Computed values

Q: What does rev-vdW-DF2 give for the band of the Mo-N stretch of NH2 bonded to Mo (mixed with the wag of NH2 bonded to Mo; one mode per cell) at the reacting site after the step O-MoCl4* + NH3 → O-MoCl3(NH2)* + HCl (earlier: MoCl5 binds at O-H and loses Cl as HCl) on hydroxylated α-cristobalite SiO2(101) (single silanols, 4.9 OH/nm²) (1.6 nm² supercell) (remark: not checked against measurements; the product may have lower forms)?
A: The infrared intensity (per cell, field normal to the surface) is 17 km/mol.

Task: estimate the DFT-PBEsol result for the band of the scissor of CH2 bonded to C and N (mixed with the antisymmetric deformation of CH3 bonded to C; antisymmetric deformation of CH3 bonded to N; 2 modes per cell) at the reacting site after the step Hf(NEtMe)4 → Hf(NEtMe)3* + NEtMe* on clean p(2×2)-reconstructed Si(100) surface with asymmetric dimers (1.2 nm² supercell) (remark: not checked against measurements; the product may have lower forms; rough, from few k-points).
Answer: infrared intensity (per cell, summed over both in-plane directions) 41 km/mol

Q: What does rev-vdW-DF2 give for the band of the wag of NH2 bonded to Mo (mixed with the Mo-N stretch of NH2 bonded to Mo; one mode per cell) at the reacting site after the step N-MoCl4* + NH3 → N-MoCl3(NH2)* + HCl (earlier: MoCl5 binds at N-H and loses Cl as HCl; one surface proton had also moved) on (0001) face of beta-Si3N4 carrying 6.0 NH2 sites and 6.0 NH sites per nm² (1.5 nm² supercell) (remark: not checked against measurements; the product may have lower forms; less sure, as it couples to atoms that were held)?
A: The infrared intensity (per cell, field normal to the surface) is 10 km/mol.

Task: estimate the DFT-PBEsol result for the band of the antisymmetric C-H stretch of CH3 bonded to O (5 modes per cell) at the reacting site after the step O-H* + Hf(OMe)4 → O-Hf(OMe)3* + MeOH on hydroxyl-terminated α-Al2O3(0001) (15.3 μ-OH/nm²) (1.4 nm² supercell) (remark: not checked against measurements; the product may have lower forms).
Answer: infrared intensity (per cell, field normal to the surface) 45 km/mol